We ran MACE-MPA-0+D3(BJ) (machine-learned potential) on HfSSe [P3m1] (+1% biaxial strain in the (0001) plane, other dimensions held) and found that its E_strained − E_unstrained is 2.153 meV/atom and its mean biaxial stress (tension positive) is 1.479 GPa.
When C40 HfSn₂ (-1.2% biaxial strain in the (0001) plane) is calculated with PBE (remark: doubtful), the E_strained − E_unstrained is 4.512 meV/atom.
We ran GFN1-xTB (tight binding) on NbTi₃C₄ [R3̄m, No. 166] (+2% biaxial strain in the (0001) plane, other dimensions held) and found that its E_strained − E_unstrained is 14.18 meV/atom and its mean biaxial stress (tension positive) is 11.27 GPa.
We ran PET-MAD-S 1.6 (machine-learned potential) on WMoN2 [P3m1] (-4.5% biaxial strain in the (0001) plane, other dimensions held) and found that its E_strained − E_unstrained is 71.24 meV/atom and its mean biaxial stress (tension positive) is -24.05 GPa.
When L12 Pd3Fe [Pm-3m] (+2.4% biaxial strain in the (001) plane) is calculated with PET-OMat-S (machine-learned potential), the E_strained − E_unstrained is 8.368 meV/atom and the mean biaxial stress (tension positive) is 3.614 GPa.
When LaCu₂Sn₂ [P4/nmm, No. 129] (+3% uniaxial strain along [001]) is calculated with PBE, the E_strained − E_unstrained is 4.198 meV/atom and the tension-positive uniaxial stress is 2.131 GPa.
When SnSi3 [R3m] (-1.5% biaxial strain in the (0001) plane) is calculated with PET-OMAD-S (machine-learned potential), the E_strained − E_unstrained is 4.754 meV/atom and the mean biaxial stress (tension positive) is -2.241 GPa.
When ordered ZnSe₀.₅Te₀.₅ [P3m1, No. 156] (-1% biaxial strain in the (11-20) plane) is calculated with Stillinger-Weber (force field), the E_strained − E_unstrained is 2.042 meV/atom and the mean biaxial stress (tension positive) is -1.288 GPa.
We ran PET-OMAD-S (machine-learned potential) on ordered Ge₀.₇₅Si₀.₂₅ [R3m, No. 160] (-3% biaxial strain in the (10-10) plane, other dimensions held) and found that its E_strained − E_unstrained is 22.55 meV/atom and its mean biaxial stress (tension positive) is -5.885 GPa.
We ran GFN1-xTB (tight binding) on pseudobrookite MgTi₂O₅ (-1% biaxial strain in the (001) plane) and found that its E_strained − E_unstrained is 1.757 meV/atom and its mean biaxial stress (tension positive) is -2.859 GPa.
We ran PBEsol on Hf₄CP₄ [I4/mmm, No. 139] (-2.4% biaxial strain in the (001) plane) and found that its E_strained − E_unstrained is 15.55 meV/atom and its mean biaxial stress (tension positive) is -4.414 GPa.
We ran PET-MAD-S 1.6+D3(BJ) (machine-learned potential) on In3Ga2Sb5 [Cm] (+1.2% uniaxial strain along [100]) and found that its E_strained − E_unstrained is 1.044 meV/atom and its tension-positive uniaxial stress is 0.876 GPa.
We ran PBEsol on ordered Sc₀.₅Ga₀.₅N [R3̄m, No. 166] (-0.5% biaxial strain in the (0001) plane) and found that its E_strained − E_unstrained is 0.832 meV/atom and its mean biaxial stress (tension positive) is -2.636 GPa.
When W₂MoS₃Se₃ [Cm, No. 8] (+1.6% biaxial strain in the (001) plane) is calculated with optB88-vdW, the E_strained − E_unstrained is 3.563 meV/atom and the mean biaxial stress (tension positive) is 1.828 GPa.
When ordered Ga₀.₂₅Al₀.₇₅N [P3m1, No. 156] (-1.6% uniaxial strain along [0001]) is calculated with PBEsol, the E_strained − E_unstrained is 2.814 meV/atom and the tension-positive uniaxial stress is -5.096 GPa.
When CdHgSSe [Pmm2, No. 25] (+3.6% biaxial strain in the (001) plane) is calculated with vdW-DF-cx, the E_strained − E_unstrained is 6.784 meV/atom and the mean biaxial stress (tension positive) is 1.048 GPa.
When SnOS [P213] (+1% uniaxial strain along [110]) is calculated with LDA, the E_strained − E_unstrained is 0.230 meV/atom and the tension-positive uniaxial stress is 0.492 GPa.
We ran rigid-ion Morse (force field) on Ba₂SrTi₃O₉ [Cm, No. 8] (+2.25% biaxial strain in the (001) plane, other dimensions held) (remark: doubtful) and found that its E_strained − E_unstrained is 13.36 meV/atom and its mean biaxial stress (tension positive) is 7.114 GPa.
We ran GFN1-xTB (tight binding) on In3AlN4 [Pm] (+2% uniaxial strain along [100]) and found that its E_strained − E_unstrained is 2.190 meV/atom and its tension-positive uniaxial stress is 2.205 GPa.
When RuNiSi₂ [P2₁, No. 4] (+2% uniaxial strain along [010], other dimensions held) is calculated with MACE-MPA-0 (machine-learned potential), the E_strained − E_unstrained is 4.478 meV/atom and the tension-positive uniaxial stress is 5.641 GPa.
We ran LDA on Bi₃SbTe₆ [R3m, No. 160] (-0.5% biaxial strain in the (0001) plane) and found that its E_strained − E_unstrained is 0.345 meV/atom and its mean biaxial stress (tension positive) is -0.348 GPa.
When β-H₂CdO₂ (-1.5% uniaxial strain along [0001], other dimensions held) is calculated with MACE-MPA-0+D3(BJ) (machine-learned potential), the E_strained − E_unstrained is 0.441 meV/atom and the tension-positive uniaxial stress is -0.946 GPa.
We ran EAM (force field) on MoCo [R3̄m, No. 166] (-0.75% biaxial strain in the (0001) plane) and found that its E_strained − E_unstrained is 1.203 meV/atom and its mean biaxial stress (tension positive) is -1.878 GPa.
We ran r2SCAN on Ga5As3Sb2 [R3m] (+3.6% biaxial strain in the (11-20) plane) and found that its E_strained − E_unstrained is 26.22 meV/atom and its mean biaxial stress (tension positive) is 4.374 GPa.
We ran r2SCAN on BaCaTi₂O₆ [P4/mmm, No. 123] (+1.6% uniaxial strain along [110], other dimensions held) and found that its E_strained − E_unstrained is 2.968 meV/atom and its tension-positive uniaxial stress is 5.328 GPa.
We ran PET-OMAD-S (machine-learned potential) on LaIrP [I4₁md, No. 109] (-2.25% biaxial strain in the (110) plane, other dimensions held) and found that its E_strained − E_unstrained is 20.42 meV/atom and its mean biaxial stress (tension positive) is -7.703 GPa.
We ran MACE-MPA-0 (machine-learned potential) on In₂SiGeO₇ [Cm, No. 8] (-1.6% uniaxial strain along [001]) and found that its E_strained − E_unstrained is 1.292 meV/atom and its tension-positive uniaxial stress is -1.958 GPa.
We ran Stillinger-Weber (force field) on a 2D slab of MoSSe (-2% biaxial strain in its plane) and found that its E_strained − E_unstrained is 10.15 meV/atom and its average in-plane stress (tensile positive) is -2.835 N/m.
We ran PBEsol+D3(BJ) on γ-P₃N₅ (+1.2% biaxial strain in the (001) plane) and found that its E_strained − E_unstrained is 4.573 meV/atom and its mean biaxial stress (tension positive) is 6.541 GPa.
We ran MACE-MPA-0 (machine-learned potential) on ZrSi4GeN8 [I-4] (-0.8% biaxial strain in the (001) plane) and found that its E_strained − E_unstrained is 0.651 meV/atom and its mean biaxial stress (tension positive) is -1.224 GPa.
We ran GFN1-xTB (tight binding) on Ga₄AlPAs₄ [R3m, No. 160] (+1% biaxial strain in the (0001) plane) and found that its E_strained − E_unstrained is 1.752 meV/atom and its mean biaxial stress (tension positive) is 1.205 GPa.
We ran PBE+D3(BJ) on Ge₂CO₂ [I4̄m2, No. 119] (-2.4% biaxial strain in the (001) plane) and found that its E_strained − E_unstrained is 12.76 meV/atom and its mean biaxial stress (tension positive) is -7.062 GPa.